At the PBEsol level, Na substituting for Sr (Na_Sr) (next to 3 Au and 4 Cu) in Sr₂AuCu (P2₁/m, #11) (1 in 16) shows a DOS within ~0.4 eV of E_F of 0.500 states/eV per atom.
According to r2SCAN, MgRh₂PtB (P4/mmm, #123) has a DOS within ~0.4 eV of E_F of 0.599 states/eV per atom.
According to r2SCAN, a neutral Rb interstitial in Rb2VBr6 (Fm-3m) (36-atom cell) has a DOS within ~0.4 eV of E_F of 0.250 states/eV per atom, a spin polarisation near the Fermi level of 99.15 %, a net magnetic moment of the simulation cell (spin only) of 5 μ_B and a largest local spin magnetic moment μ_spin of 1.339 μ_B.
At the PBEsol+SOC level, Mn5Fe (P-6m2) shows a DOS within ~0.4 eV of E_F of 1.097 states/eV per atom and an enthalpy of mixing ΔH_mix with respect to pure P6/mmm iron and P6/mmm manganese of -21.34 meV per atom.
At the SOGGA level, a neutral vacant Hf site (Va_Hf) (15-fold site) in Hf₃Co (Cmcm, #63) (24-atom cell) shows a DOS within ~0.4 eV of E_F of 1.127 states/eV per atom.
At the r2SCAN level, Zn substituting for Ga (Zn_Ga) in TiMoGa (I4mm, #107) (1 in 9) shows a DOS within ~0.4 eV of E_F of 0.895 states/eV per atom.
At the PBEsol level, In substituting for Nb (In_Nb) (site 1 of 2) in monoclinic Nb₆C₅ (1 in 18) shows a DOS within ~0.4 eV of E_F of 0.323 states/eV per atom.
At the PBEsol level, Fe substituting for In in L12 Pt3In (Pm-3m) (1 in 8) shows a DOS within ~0.4 eV of E_F of 0.689 states/eV per atom, a spin polarisation near the Fermi level of 2.08 % and a largest local spin magnetic moment μ_spin of 3.386 μ_B.